[TASK] near-interfacial V_O defect with one F atom added, a-Al₂O₃ on a-SiO₂, 2.6 Å from interface 1 on the amorphous Al₂O₃ side (remark: one site in one model; includes a wider rearrangement of the stack; the same calculation in HSE06 missed its lab check): transition level above valence band of amorphous Al2O3 (+1/-1) = 4.50 eV